Simulation summary

* SiO2 on Si0.5Ge0.5(001) strained to Si, Si dangling bond (backed by two Si and one Ge, a centre of the Pb family) with added OH near the interface, 0.9 Å into the Si0.5Ge0.5 from interface 1: HISS (remark: one site in one model; shallow levels aren't counted; a lower structure may be missing; includes a wider rearrangement of the stack) stable charge from the valence band maximum to the conduction band minimum of Si0.5Ge0.5 0.00 e